DFT results

Formula  Symmetry  Method  Mean atomic volume [Å³/atom]
tetragonal Mg4Cd2P2I5Cl  I4/mmm, #139  PET-OMat-S (machine-learned potential)  27.9